Calculated properties

formula; space group; functional; result
CsSrCd4; Imm2; r²SCAN; "density 5.69 g/cm³; cohesive energy 1.26 eV/atom; states at Fermi level 0.85 per eV per atom"
NaRhF6; R-3; r²SCAN; "density 3.52 g/cm³; energy above competing phases -40 meV/atom; cohesive energy 3.47 eV/atom"